{"formula": "4H-silicon carbide", "case": "Co interstitial defect (Co_i), 4H polytype, charge +1, 2 unpaired electrons", "xc": "r²SCAN", "Co–C distance to the 3 nearest C neighbors [angstrom]": 2.11, "k_stretch(Co–C) for the 3 nearest C atoms [eV/Å²]": 6.6, "Co–Si distance to the 3 nearest Si neighbors [angstrom]": 2.13, "k_stretch(Co–Si) for the 3 nearest Si atoms [eV/Å²]": 11.6, "Co–C distance (4th to 6th nearest C atoms) [angstrom]": 2.30, "k_stretch(Co–C) for the 4th–6th nearest C [eV/Å²]": 1.6}